N on C's site next to interstitial N in 4H-SiC (P63mc) (4H polytype, charge +1, Cs symmetry, local vibrational mode: the 2nd highest of 5) was studied in HSE06 at r2SCAN's lattice, where its ω_harm equals 1081 cm^-1.
The reaction O(surface) + 2 HF(g) → 2 F(surface) + H2O(g) on hexagonal La2O3(0001), initially bare, with 5.8 O per nm² each replaced by 2 F (simulation cell with a 1.20 nm² cross-section parallel to the surface) was studied in RPBE//r2SCAN+rVV10 (remark: not checked against measurements; a rebuilt layer, which a real surface needn't reach; the slab may be too thin), where its coverage-averaged reaction energy, 0 → this coverage equals -2.89 eV and its mean ΔE_rxn from 3.3 nm⁻² up to this coverage equals -2.75 eV.
Within HSE06 on r2SCAN geometries, an O vacancy holding one H (charge 0; as H on metal; the missing O was bonded to 2 Ga and 1 Zn; nearest metals Ga at 1.7 Å, Zn at 2.0 Å, Ga at 2.3 Å, Zn at 3.0 Å and Zn at 3.4 Å) in amorphous InGaZnO4 of low density (5.24 g/cm³) (remark: not checked against measurements; a learned potential made the glass; it may ionize in a larger cell; this form is never the stable one in HSE06) is found to have an rms EPR linewidth ΔB_rms (whole pattern, In, Ga and H hyperfine structure) of 172.3 mT, a standard deviation of the complete electron paramagnetic resonance line shape from hyperfine coupling to all indium, gallium and hydrogen nuclei but the single largest contributor of 41.1 mT and a spin PR (fraction of the ~170-atom supercell) of 0.046.
Cu on Dy's site in Dy2O3 (Ia-3) (on the 8a site with 6 O neighbours at a mean 2.28 Å) was studied in DD-RSH-CAM (remark: this method missed its lab check), where its lowest charge state that is stable equals -2 e.
The reaction Zr-O + H2S → Zr-SH + H-O of one molecule with one Zr-O bond in amorphous ZrO2 (at one 2.04 Å bond picked as typical, with the attacked Zr bonded to 6 O, and the leaving O to 3 Zr at angles of 106° and 142° to the bond) was studied in PBE0-D3(BJ) on r2SCAN+rVV10 geometries (remark: a learned potential made the glass), where its calculated supercell bandgap at the Γ point prior to insertion of the molecule equals 6.01 eV and its calculated Γ-point electronic gap of the cell in the initial state (molecule in place, not yet reacted) equals 5.42 eV.
The reaction Al(OH)2* + F* → Al vacancy + AlF(OH)2(g) at a top Al atom (originally bonded to 6 F) on six-coordinate site of α-AlF3(01-12) (simulation cell with a 1.92 nm² cross-section parallel to the surface) was studied in RPBE//r2SCAN+rVV10 (remark: not checked against measurements), where its etch product desorption energy equals 3.87 eV.
Within DD-PBE0 on HSE06 geometries, the Hf_Si–N_O pair in quartz (SiO2) (P3_221) (charge +2, spin 1/2, about C1 symmetry, nucleus: Si with 4 O at 1.58 to 1.74 Å, 2.74 Å from the atom with the most spin) (remark: the isotropic part lacks core polarization) is found to have an A_iso(²⁹Si) of 6.72 MHz and a silicon-29 dipolar hyperfine coupling constant (A∥ − A_iso)/2 of -1.07 MHz.
Within HSE06 ΔSCF on r2SCAN geometries, an O atom (neighbours Ga at 1.88 Å (which has 4 O), Ga at 1.88 Å (4 O), Ga at 1.89 Å (5 O)) in amorphous 2:3:1 indium-gallium-zinc oxide (pristine structure from quench run 3) (remark: not checked against measurements; a learned potential made the glass) is found to have an O 1s core-level shift (CLS) from the mean O binding energy in the pristine film of 0.69 eV.
Within G0W0@ωB97X-D3(BJ)//ωB97X-D3(BJ), gaseous SiH(OEt)3 (name: triethoxysilane) is found to have an electron binding energy of occupied level 7, numbered downward from the highest with degenerate levels taken together of 13.5 eV, an electron binding energy of occupied level 8, numbered downward from the highest with degenerate levels taken together of 13.7 eV, an electron binding energy of occupied level 9, numbered downward from the highest with degenerate levels taken together of 14.2 eV, an electron binding energy of occupied level 10, numbered downward from the highest with degenerate levels taken together of 14.6 eV, an electron binding energy of occupied level 11, numbered downward from the highest with degenerate levels taken together of 14.9 eV and an electron binding energy of occupied level 12, numbered downward from the highest with degenerate levels taken together of 15.8 eV.
The Ga_Al–Si_Al pair in sapphire (Al2O3) (charge 0, spin 1/2, about C3 symmetry, nucleus: Al with 6 O at 1.84 to 2.01 Å, 3.31 Å from the atom with the most spin, mean of 3 alike) was studied in HSE06 (remark: this charge is never the stable one), where its e²qQ/h of ²⁷Al equals -5.20 MHz, its EFG asymmetry (Vxx − Vyy)/Vzz equals 0.30 and its net spin within the atom's Voronoi cell equals 0.001 electrons.
Within r2SCAN ΔSCF on r2SCAN+rVV10 geometries, a surface Cu atom (bonded to 8 Cu, and to Si of the adsorbate; level with the adsorbate-free surface's top heavy atom; one of 2 alike) beside reacted Si2H6 (split into 2 × SiH3 (on Cu)) on clean Cu(100) (surface coverage 0.99 nm⁻²) (remark: its lab check passed, but had no case like this; other products may be lower) is found to have an EB(Cu 2p3/2) (EF = 0, calibrated to one experimental line) of 932.80 eV, a Cu 2p3/2 chemical shift referenced to the substrate's own Cu 2p3/2 line of 0.00 eV, an initial-state term of ΔEB(Cu 2p3/2) relative to the substrate line of -0.12 eV and a final-state term of ΔEB(Cu 2p3/2) relative to the substrate peak of 0.12 eV.
a polar Pca2_1 ZrO2(001) slab between the Ti faces of two TiN(111) electrodes shorted together (8 cation planes thick, rock-salt TiN strained to fit the film, abrupt single-domain model, polarization counted from cubic fluorite, with 1 O added for each outermost cation at its top interface, polarized toward the top interface) was studied in r2SCAN+rVV10 (remark: not checked against measurements; a band edge is near the Fermi level in r2SCAN+rVV10, so carriers may spill into the film in the reference capacitor; electrons in the film probably pin an interface's barrier in the reference capacitor), where its change in electron barrier height at the top interface relative to the stoichiometric interface equals 0.91 eV.
Within RPBE ΔSCF on r2SCAN+rVV10 geometries, a Cl atom (bonded to Ta; Cl-Ta 2.30 Å) of intact adsorbed TaCl5 on Mo(110), with half a layer of O in threefold hollows (2×1) (coverage 0.89 per nm²) (remark: not checked against measurements; at best metastable, as a reacted form is lower; a charge-transfer final state, so the main line may lie higher) is found to have a ΔEB(Cl 2p3/2) + Φ(adsorbate-free surface), relative to the average over 5 Cl bonded to Ta in gaseous TaCl5 of -2.22 eV.
An In atom (bonded to 6 O at 2.12 to 2.26 Å) in amorphous In-Ga oxide (In:Ga = 3:1) (defect-free, quenched sample 8) was studied in r²SCAN (remark: such values missed their lab check, which had only other elements; a learned potential made the glass), where its nuclear quadrupole interaction constant C_Q(¹¹⁵In) equals 157 MHz and its electric-field-gradient (EFG) asymmetry η equals 0.68.
Within r2SCAN on HSE06 geometries, the Hf_Y–N_O pair in cubic Y2O3 (Ia-3) (charge +1, spin 1/2, on the Y site with 6 O at a mean 2.28 Å, about C1 symmetry, nucleus: Y with 5 O at 2.21 to 2.31 Å and 1 N at 2.50 Å, 2.5 Å from the atom with the most spin) (remark: the isotropic part lacks core polarization) is found to have a ⁸⁹Y Fermi contact coupling a_iso of -16.5 MHz and an A_dip(⁸⁹Y) (A∥ = A_iso + 2A_dip) of -6.13 MHz.
AlMe2(OiPr) adsorbed on GaN(0001), with OH on three in four of the top Ga atoms and H2O on the rest (coverage 0.95 × 10¹⁴ cm⁻², molecular state) was studied in HSE06-D3//r2SCAN+rVV10 (remark: not checked against measurements; the slab has an unscreened polarization field; counts from the monomer, though the vapour can be largely dimers; the surface is metastable, as it has a lower form; at best metastable, as a reacted form is lower in r2SCAN+rVV10), where its binding energy to the surface (negative if bound) equals -2.15 eV.
An O atom (bonded to 4 In; 3.05 Å from the defect) at interstitial H (charge +1; as a hydroxyl; nearest metals In at 2.6 Å, In at 2.6 Å, In at 2.6 Å, Ga at 2.7 Å and In at 2.8 Å) in amorphous In-Ga-Zn oxide (In:Ga:Zn = 3:1:1) was studied in r²SCAN (remark: such values missed their lab check; a learned potential made the glass; includes a lasting rearrangement of the glass), where its ¹⁷O quadrupolar coupling constant C_Q equals 1.94 MHz and its electric-field-gradient (EFG) asymmetry η equals 0.71.
Within r2SCAN-D4//ωB97X-D3(BJ), the gas-phase channel e⁻ + YCl3·C5H5N → YCl3⁺ + C5H5N + 2 e⁻ (py: pyridine) (remark: not checked against measurements) is found to have a thermochemical threshold at 0 K of 11.94 eV.
Within rev-vdW-DF2, SiH2CH3(ads) on NiSi2(111) (Si-term., 7.8 CO/nm² preadsorbed) (1.15 nm² of surface per periodic cell) (remark: the surface itself rearranges; the layer rearranges into a lower form than its reference; an adsorbed state may be short-lived; the layer has a lower arrangement that the search missed; the layer is metastable) is found to have a q_Bader(ads) of 0.24 e, a change in work function due to adsorption of -0.25 eV and an upper end of the adsorbate's harmonic vibrational spectrum of 3056 cm^-1.
B4 CaO with 4 Zn_Ca per 16 f.u. (one SQS supercell relaxed to zero stress, P1 symmetry) was studied in r2SCAN+rVV10 (remark: not checked against measurements; the wurtzite cell's phonons weren't tested), where its mean bond distance around Ca equals 2.287 Å, its effective coordination number (ECN) of calcium equals 4.8, its mean bond distance around Zn equals 2.051 Å and its effective coordination number (ECN) of zinc equals 3.9.
An O atom (neighbours Ga at 1.86 Å (which has 4 O), Ga at 1.88 Å (4 O), Ga at 1.91 Å (4 O); 3.26 Å from the defect) at an O vacancy holding one H (charge +1; as H on metal; the missing O was bonded to 3 Ga; nearest metals Ga at 1.9 Å, Ga at 2.1 Å, Ga at 2.1 Å, Ga at 3.0 Å and Ga at 3.2 Å) in glassy Ga2O3 was studied in r²SCAN (remark: not checked against measurements; a learned potential made the glass; without the cell's charged background, about 0.2 eV higher per unit of positive charge; with the core hole its sign may differ), where its initial-state O 1s core-level shift (CLS) from the mean O binding energy in the defect-free film equals 0.34 eV and its initial-state contribution to the O 1s binding energy shift, referenced to the same atom with no defect present equals 0.63 eV.
The F_O–N_O pair in rutile SnO2 (charge 0, C2v symmetry, local vibrational mode: the 3rd highest of 3, in a phonon gap) was studied in PBEsol at r2SCAN's lattice (remark: its lab check passed, but had no case like this), where its ω_harm equals 414 cm^-1.
The band of the skeletal bend at CH bonded to two C and Ru (mixed with the skeletal bend at Ru bonded to two C and 9 Ru; bend of CH bonded to two C and Ru; the higher in wavenumber of 2 such; one mode per cell) at the reacting site before the step C5H5* → C5H4* + H* (earlier: Cp is adsorbed alone) on clean Ru(0001) (cell covering 1.0 square nanometres) was studied in r2SCAN+rVV10 (remark: such values missed their lab check in r2SCAN+rVV10), where its harmonic vibrational wavenumber ν̃ equals 770 cm^-1.
Within rev-vdW-DF2, atomic O on the Si-terminated MnP-type RhSi(011) surface (axes b < a < c, the most weakly bound atom of an adsorbed layer of 10.1 O atoms/nm² (8 per cell), with the others left on the surface, most stable site) (remark: the layer reconstructs the surface, and other reconstructions may be lower; metastable, as a structure with a displaced host atom lies over 1 eV lower) is found to have a height of O relative to the top atomic plane of the clean surface of 0.31 Å, a shortest O–Si distance of 1.64 Å, a shortest O–Rh distance of 2.06 Å, a r(O···O) to the closest other O in the layer of 2.59 Å and a Bader charge on O of -1.25 e.
One HCl molecule in GeS2 with an amorphous structure (at the minimum-energy site of one simulation cell, centre 3.18 Å from the closest atom of the guest-free glass, closest contact H···S = 2.30 Å) was studied in rev-vdW-DF2 on r2SCAN+rVV10 geometries (remark: not checked against measurements; a learned potential made the glass; for the intact gas, which may also react with the glass), where its gas insertion energy E_ins (w.r.t. the free gas, negative for binding) equals -0.43 eV.
Within r2SCAN with half a core hole, an O atom (neighbours In at 2.18 Å (which has 5 O), In at 2.26 Å (5 O), In at 2.31 Å (6 O), In at 2.35 Å (5 O); 2.15 Å from the defect) at an O vacancy (charge +2; the missing O was bonded to 2 In and 1 Zn; nearest metals Zn at 1.9 Å, In at 1.9 Å, In at 2.3 Å, In at 3.1 Å and In at 3.2 Å) in amorphous In-Ga-Zn oxide (In:Ga:Zn = 4:1:1) (1 eV broadening, energy scale calibrated to ZnO's measured peak) (remark: such values missed their lab check; a learned potential made the glass) is found to have an E_onset (O K-edge, σ = 0.25 Mb) of 530.72 eV, an O K-edge XAS intensity-weighted average energy (IWAE, 528–548 eV) of 537.91 eV, an O K-edge XAS peak position (1st of 3 peaks) of 532.5 eV, an O K-edge absorption peak energy (2nd of 3 peaks) of 539.6 eV and an O K-edge absorption peak energy (3rd of 3 peaks) of 544.8 eV.
An ordered monolayer of the phosphonic acid C11H23O3P (R-PO(OH)2 → RPO3H* + ½ H2, R = undec-10-enyl) on clean Ta(110) (molecular coverage 3.72 nm⁻², 2 per periodic cell) was studied in BEEF-vdW on rev-vdW-DF2 geometries (remark: not checked against measurements), where its reaction energy per molecule relative to the uncoated surface and gas-phase molecules (negative = favorable) equals -3.35 eV and its WF of the uncoated surface equals 5.00 eV.
A Ga atom (bonded to 4 O; 3.76 Å from the defect) at interstitial H (charge -1; as H on metal; nearest metals Ga at 1.6 Å, Zn at 2.0 Å, Ga at 3.1 Å, Zn at 3.1 Å and Zn at 3.2 Å) in amorphous oxide of Ga and Zn in the atomic ratio 5:1 was studied in r²SCAN (remark: such values missed their lab check; a learned potential made the glass; usually not the lowest form at this charge; includes a lasting rearrangement of the glass), where its ⁷¹Ga quadrupolar coupling constant C_Q equals -29.6 MHz and its electric-field-gradient (EFG) asymmetry η equals 0.17.
The band of the symmetric P-H stretch of PH2 bonded to Ge (one mode per cell) at the reacting site after the step PH3(g) → PH2* + H* (at the two atoms of one dimer (bare Ge and bare Ge)) on bare Ge(001)-2×1 (cell covering 2.6 square nanometres) was studied in r2SCAN+rVV10 (remark: not checked against measurements; the product may have lower forms), where its infrared intensity per cell for polarization perpendicular to the surface equals 0.4 km/mol.
Within rev-vdW-DF2, chlorine ingress at the Co/Si-terminated (110) face of CoSi2 (chlorine coverage 1.2 nm⁻², from the most favorable site on the surface to the most favorable one at most 2.15 Å beneath it) (remark: not checked against measurements; a lower route may have been missed; the saddle leads to a state with a displaced host atom) is found to have a ZPE-uncorrected overall barrier of 6.27 eV, a zero-point energy correction to the barrier of 0 eV and an attempt frequency at 300 °C of 1.4e+12 s⁻¹.
Within HISS, a vacancy of O next to a vacancy of O in monoclinic HfO2 (P21/c) (on the O site with 4 Hf neighbours at a mean 2.20 Å and the O site with 4 Hf neighbours at a mean 2.20 Å, net spin 0 μB at charge 0 and 1 μB at charge -1, in a metastable form at charge 0) (remark: such values missed their lab check) is found to have a vertical photoluminescence energy for electron capture at charge 0 of 0.24 eV and a vertical electron photoionization energy of the defect in charge state -1 of 1.74 eV.
A neutral Se atom on As's site in clean (111)A surface of GaAs with 2×2 reconstruction (cell cross-section 1.66 nm² parallel to the surface) was studied in rev-vdW-DF2//r2SCAN+rVV10 (remark: r2SCAN+rVV10 missed its lab check; may include the trapping of the dopant's carrier), where its segregation energy from the sixth atomic layer to the second atomic layer (a threefold site), negative if favourable equals -0.37 eV and its segregation energy from the sixth to the fourth atomic layer, negative if favourable equals -0.09 eV.